Simulation summary

| compound | symmetry | case | functional | remark | result |
|---|---|---|---|---|---|
| cation-deficient wurtzite Al0.75Sc0.25N with 2.08% of cation sites vacant to compensate Hf on 6.25% of cation sites | - | biaxially strained (+1%) (0001) film, single Al32Sc12Hf3N48 SQS, coherent polarization reversal through the layered hexagonal phase | HSE06 on r2SCAN+rVV10 geometries | - | calculated VBM–CBM gap (at the transition state) 2.75 eV |
| (Ge2O)≡P in place of (Ge2O)≡Ge• near the GeO2/Ge(001) interface | - | in the germanium, 0.8 Å away from interface 1 | HISS | one site in one model; one charge is only metastable; the same calculation in HSE06 missed its lab check | Fermi energy relative to the Ge VBM at which charge states +1 and 0 are equally stable -0.43 eV |
| amorphous In-Ga-Zn-O (In:Ga:Zn = 1:1:2) | - | O atom (bonded to 3 In and 1 Zn; 3.48 Å from the defect) at an O vacancy holding one H (charge -1; as H on metal; the missing O was bonded to 1 In, 1 Ga and 2 Zn; nearest metals In at 2.0 Å, Zn at 2.0 Å, Zn at 2.1 Å, Ga at 2.2 Å and Zn at 3.4 Å) | DFT (r2SCAN) | not checked against measurements; a learned potential made the glass; metals trap two of the electrons, and in HSE06 such forms are almost never as stable as charge +1; without the cell's charged background, about 0.2 eV higher per unit of positive charge; with the core hole its sign may differ | O 1s binding energy shift without final-state effects, relative to the O average in the defect-free film 0.22 eV; initial-state O 1s core-level binding energy shift relative to the same atom in the defect-free structure -0.11 eV |
| rhombohedral BaTiO3 | R3m | La on Ba's site, with the pure elements as reservoirs | r2SCAN with HSE06 band edges | not checked against measurements | midgap formation energy -2.46 eV; thermodynamically stable charge state at EF = E_VBM + Eg/2 1 e |
| alpha-quartz germania | P3121, trigonal | Y_Ge center, charge -1, atom: Ge with 4 O at 1.70 to 1.78 Å, 3.4 Å from the defect | HSE06 ΔSCF on r2SCAN geometries | such values missed their lab check | ΔEB(Ge 2p) relative to the perfect crystal -1.12 eV |
| amorphous indium zinc oxide with an atomic In:Zn ratio of 1:5 | - | In atom (bonded to 5 O and 1 H; to 6 O without the defect; 2.08 Å from the defect) at an O vacancy holding one H (charge -1; as H on metal; the missing O was bonded to 2 In and 2 Zn; nearest metals Zn at 1.8 Å, In at 2.3 Å, In at 2.4 Å, Zn at 2.7 Å and Zn at 3.6 Å) | LAK on r2SCAN geometries | such values missed their lab check, which had only other elements; a learned potential made the glass; it may ionize in a larger cell; metals trap two of the electrons, and in HSE06 such forms are almost never as stable as charge +1 | C_Q (e²qQ/h) of ¹¹⁵In -333 MHz |
| monoanion [Ag(C2H4NO2)2]⁻ in water solution | - | distorted T-shaped, singlet, ligand bound by 2 amine N and 1 carboxyl O; ligand, in any protonation state: glycinate | ωB97M-V/SMD//B3LYP-D4 with no outer waters | - | minimum Ag–N(amine) Wiberg bond order 0.26; maximum Wiberg bond index between Ag and ligand amine N 0.27 |
| amorphous In-Ga-Zn-O (In:Ga:Zn = 2:3:1) | - | O atom (bonded to 1 In and 2 Ga; 2.86 Å from the defect) at an O vacancy with one H 2.5 Å away (charge -1; as H on metal; the missing O was bonded to 2 In, 1 Ga and 1 Zn; the metals nearest to the vacant site are In at 1.6 Å, Ga at 1.7 Å, Zn at 2.3 Å, In at 2.6 Å and In at 3.5 Å) | DFT (r2SCAN) | such values missed their lab check; a learned potential made the glass; metals trap two of the electrons, and in HSE06 such forms are almost never as stable as charge +1 | C_Q(¹⁷O) 4.76 MHz; ηQ 0.46 |
| HfZrO4 | Pc | Sc on Hf's site next to Ti on Hf's site, polar orthorhombic phase, Hf and Zr in alternate (001) planes, charge 0, spin 1/2, about C1 symmetry, nucleus: Ti with 7 O at 1.86 to 2.34 Å, part of the defect, 2.16 Å from the atom with the most spin | DD-PBE0 on HSE06 geometries | transition-metal guests' couplings missed their lab check; a lower, rearranged state exists; much of the isotropic part may be the PAW potential's error; the orbital term is left out, and may be large | ⁴⁷Ti Fermi contact term a_iso 2.67 MHz |
| ZnInGaO4 | R3m | B on Zn's site, ordered model, charge +1, no free-carrier scattering, 1e20 defects/cm³ | r2SCAN + T-matrix and Boltzmann transport | this method missed its lab check on dopants that give free carriers; the defect's scattering is probably a little low; the real, disordered material conducts heat much less well | average rate of phonon scattering by defects at 1 THz from bond-stiffness changes alone 0.48 ns⁻¹; average rate of phonon scattering by defects at 1.5 THz from bond-stiffness changes alone 4.3 ns⁻¹ |
| dissociation of SiClN(C(CH3)(NCH3))(CH3)* into SiN(C(CH3)(NCH3))(CH3)* and Cl* on Co/Si-terminated CoSi2(110) | - | - | rev-vdW-DF2 | not checked against measurements | ΔrE for separately adsorbed species -0.29 eV |
| silicon | - | Ga_Si-Al_Si complex, M_tot = 1 μ_B at q = -1, M_tot = 0 μ_B at q = -2 | r2SCAN + one-dimensional multiphonon theory with HSE06 coupling | the pair isn't bound at some charges; such values missed their lab check badly, and real capture can be far faster | σn(T = 300 K) for direct multiphonon capture of an electron at a defect of charge -1 1.6e-18 cm² |
| gaseous FeO(OH) | - | name: hydroxooxoiron | binary-encounter-Bethe (BEB) theory on G0W0 levels//ωB97X-D3(BJ) | not checked against measurements; a ground state's spin is unsure | rate coefficient for ionization by electron impact (Maxwell–Boltzmann distribution, k_BT_e = 2 eV) 1.4e-16 m³/s; rate coefficient for ionization by electron impact (Maxwell–Boltzmann distribution, k_BT_e = 3 eV) 1.2e-15 m³/s; rate coefficient for ionization by electron impact (Maxwell–Boltzmann distribution, k_BT_e = 5 eV) 8.5e-15 m³/s; rate coefficient for ionization by electron impact (Maxwell–Boltzmann distribution, k_BT_e = 10 eV) 4.6e-14 m³/s |
| a Si vacancy with added 2 H near the interface of Si2N2O on Si(001) | - | 3.5 Å into the Si from interface 1 | HISS | one site in one model; shallow levels aren't counted; includes a wider rearrangement of the stack; a broken-symmetry spin state | most stable defect charge state with the Fermi energy at the top of the silicon valence band 1 e; equilibrium charge state at EF = EC in Si 0.00 e |
| a-TeO2 | - | reaction Te-O + NH3 → Te-NH2 + H-O of one molecule with one Te-O bond, for one 2.12 Å Te–O bond selected for low product energy, attacked Te coordinated by 4 O, leaving O by 2 Te, Te–O–Te angle 141° | rev-vdW-DF2 on r2SCAN+rVV10 geometries | the same calculation in r2SCAN+rVV10 missed its lab check on reaction energies; a learned potential made the glass; other bonds change too | ΔE_rxn (vs. free molecule + empty glass, negative = favourable) -0.26 eV |
| Ir(111), with a quarter layer of O in fcc hollows (2×2) | - | surface Ir atom (bonded to 9 Ir, and to Si of the adsorbate; 1.2 Å below the adsorbate-free surface's top heavy atom) beside intact adsorbed SiH3, coverage 0.98 per nm² | r2SCAN on r2SCAN+rVV10 geometries | at best metastable, as a reacted form is lower | ground-state QTAIM charge of Ir -0.53 e; Bader charge on Ir in the core-hole state, including the charge of the hole -0.65 e |